{"formula": "oxygen vacancy in amorphous In–Ga–O (In:Ga = 1:2)", "case": "mean over sites", "xc": "DD-PBE0", "remark": "a learned potential made the glass; not checked against measurements; some of its traps are shallow in r2SCAN, and may ionise in a larger cell", "(2+/0) level's depth below the conduction band minimum [eV]": 0.42, "depth of the ε(+2/0) transition level below the CBM, after any downhill hop at each charge [eV]": 0.28}
{"formula": "SiH2(NHtBu)2 adsorbed on GaN(0001), with NH2 on three in four of the top Ga atoms and NH3 on the rest", "case": "coverage 0.95 per nm², intact", "xc": "HSE06-D3//r2SCAN+rVV10", "remark": "not checked against measurements; the slab has an unscreened polarization field", "electronic adsorption energy ΔE_ads, exothermic negative [eV]": -0.82}